Task: estimate the PBEsol+DMFT result for a substitutional Ir impurity at the Pt site (IrPt) in L12 MnPt₃ (4.17% Ir).
Answer: largest local d moment surviving at long times in the paramagnet 3.872 Bohr magnetons and largest unscreened (instantaneous) d-shell local moment 3.989 Bohr magnetons

Q: What does HSE give for a (101̄0)-oriented Rh₂Ni surface [P3̄m1] (9.1 Å film) (remark: doubtful: the run may have ended in a false, metastable or unconverged electronic or spin state)?
A: The average DOS within approximately ±0.2 eV of the Fermi level is 0.538 states/eV per atom, the spin polarization near the Fermi level is -14.90 % and the maximum spin magnetic moment on a single atom is 1.300 Bohr magnetons.

Q: What does GGA-PBEsol give for VAlFe₂ [F222] (remark: doubtful)?
A: The net magnetic moment μ is 0.33 μB/atom.

Task: estimate the r²SCAN result for the (001) surface of rock-salt GaTe [Fm-3m] (11.6 Å film).
Answer: E_surf 0.17 J/m²

Task: estimate the DFT-LDA result for NbRhAl₂ [P4/mmm] (remark: doubtful: it includes the strain energy of another functional's geometry).
Answer: heat of formation -0.69 eV/atom

Task: estimate the LAK result for a (010)-oriented ordered GeSe₀.₅Te₀.₅ surface [Cm] (4.0 Å film).
Answer: ionization potential 5.03 eV

Task: estimate the GGA-PBEsol result for Pd6Au5Ag [P2/m] (remark: without LO-TO splitting).
Answer: highest-frequency Γ mode without LO–TO splitting 199 cm⁻¹

Q: What does MACE-MPA-0+D3(BJ) (machine-learned potential) give for ScBi₂InO₆ [R3]?
A: The Hill-averaged shear modulus G_H is 41.87 GPa, the Hill-averaged Young's modulus is 111.1 GPa, the C11 is 189.5 GPa, the C12 is 113.3 GPa, the C13 is 61.40 GPa and the C33 is 142.0 GPa.

Q: What does r²SCAN give for a substitutional Cl impurity at the O site (ClO) (5-fold site) in Sr₂MgTeO₆ [C2/m] (1 in 24)?
A: The substitutional energy is 4.14 eV.

Task: estimate the GGA-PBEsol result for a substitutional Ga impurity at the Al site (GaAl) (14-fold site) in PtNi₂Al₃ [P4/mmm] (1 in 12).
Answer: average DOS within approximately ±0.4 eV of the Fermi level 0.405 states/eV per atom

Task: estimate the DFT-LDA result for a (112̄0)-oriented AlB2-type TaB₂ surface [P6/mmm] (9.3 Å film).
Answer: average DOS within approximately ±0.2 eV of the Fermi level 0.303 states/eV per atom

Task: estimate the r²SCAN result for a (111)-oriented Rb₂PoBr₆ surface [Fm3̄m] (18.7 Å film).
Answer: E_surf 0.06 J/m²

Q: What does r²SCAN give for VMoFe₂ [P4/mmm]?
A: The volume is 12.1 Å³ per atom.

Q: What does r²SCAN+SOC give for a substitutional Pb impurity at the Ga site (PbGa) (site 2 of 2) in Rh₄CuZnGa₂ [P4/mmm] (1 in 8)?
A: The average DOS within approximately ±0.4 eV of the Fermi level is 0.565 states/eV per atom.

Q: What does r²SCAN give for a (100)-oriented Cs₂N₃Br surface [P4/mbm] (6.3 Å film)?
A: The EA is 0.71 eV.

Task: estimate the HSE result for Cd₃ZnSeTe₃ [Pmm2].
Answer: calculated largest spacing between adjacent energy levels near the Fermi level 1.501 eV and calculated energy separation between the highest filled and lowest empty states 1.501 eV

Q: What does r²SCAN give for a (101)-oriented W₂B surface [I4/mcm] (9.0 Å film)?
A: The average DOS within approximately ±0.2 eV of the Fermi level is 0.546 states/eV per atom.

Q: What does HSE give for a (110)-oriented BaSrSi surface [F4̄3m] (13.6 Å film)?
A: The ionization potential is 2.77 eV.

Q: What does optB86b-vdW give for HfRh₆Si₄ [P6̄m2]?
A: The average DOS within approximately ±0.4 eV of the Fermi level is 0.411 states/eV per atom.

In experiments on CsK2Sb (cubic, Fm-3m), the band gap is 1.0 eV (p-type photocathode).
Q: What does r²SCAN give for the (110) surface of CsK2Sb [Fm-3m] (9.1 Å film)?
A: The calculated electronic band gap is 0.47 eV.

Q: What does r²SCAN give for Ba₂AuIn₄Ge₃ [P4̄m2]?
A: The heat of formation is -0.45 eV/atom.

Task: estimate the DD-RSH-CAM result for a substitutional Ba impurity at the Y site (BaY) in YCuO₃ [Pnma] (1 in 8) (remark: doubtful).
Answer: calculated largest spacing between adjacent energy levels near the Fermi level 0.484 eV

Q: What does r²SCAN+SOC give for neutral antisite Sr on the Ba sublattice (SrBa) in Ba₄SrSn₃O₁₂ [Im3̄m] (40-atom cell)?
A: The average DOS within approximately ±0.4 eV of the Fermi level is 0.762 states/eV per atom.

Task: estimate the DFT-LDA result for a two-dimensional (2D) nanosheet of InSbSe₃ [P3m1] (1 layer) (remark: doubtful).
Answer: ionization potential 5.31 eV

Task: estimate the BEEF-vdW result for TaCo₃ [I4/mmm] (remark: doubtful: it includes the strain energy of another functional's geometry).
Answer: heat of formation -0.12 eV/atom

Q: What does WC give for C substituting for Al in Ca4Al6O13 [I-43m] (1 in 12) (remark: doubtful: it includes the strain energy of another functional's geometry)?
A: The substitutional energy is 6.79 eV.

Q: What does rVV10 give for a two-dimensional (2D) nanosheet of UNI [P4/nmm] (2 layers) (remark: doubtful)?
A: The average DOS within approximately ±0.2 eV of the Fermi level is 1.193 states/eV per atom and the spin polarization near the Fermi level is 100 %.

Task: estimate the r²SCAN+D3(BJ) result for ScInAl₂N₄ [R3̄m].
Answer: ⟨ε_∞⟩ 6.811 and n_∞ (orientational average) 2.610

Q: What does OFR2 give for a neutral Pd vacancy in SrPdAuGa2 [Cmme] (30-atom cell, from the pure elements) (remark: doubtful: it includes the strain energy of another functional's geometry)?
A: The formation enthalpy is 1.51 eV.

Task: estimate the HSE result for Ag5Cu4 [C2/m].
Answer: average DOS within approximately ±0.4 eV of the Fermi level 0.243 states/eV per atom

Q: What does r²SCAN+SOC give for the (100) surface of LuZnSn2 [P4/nmm] (4.3 Å film) (remark: doubtful)?
A: The average DOS within approximately ±0.2 eV of the Fermi level is 0.457 states/eV per atom.

Task: estimate the r²SCAN result for a (010)-oriented Ba₆Mg₅Ag surface [Cmmm] (9.0 Å film).
Answer: ⟨d_NN⟩ 3.650 angstrom, slab thickness between the outermost nuclei 6.175 angstrom and minimum atomic pair distance r_min 3.613 angstrom